r2SCAN+SOC gives tetragonal RuCs2Br2Cl4 (space group I4/mmm, no. 139) a total magnetic moment per atom of 0.2 Bohr magnetons per atom.
N12 predicts that triclinic InMnAgS3 (space group P1, no. 1) (+2% biaxial strain in the (001) plane) has a total magnetic moment per atom of 0.0 Bohr magnetons per atom.